Computed values

At the DFT-PBE level, the (001) surface of SrMgO2 [Pnma] (11.4 Å film) shows a surface energy of 1.01 J/m².